Task: estimate the HSE result for Yb2GaAsO6 (space group C2/m).
Answer: largest absolute integrated magnetization in any Yb atomic sphere 0.27 μ_B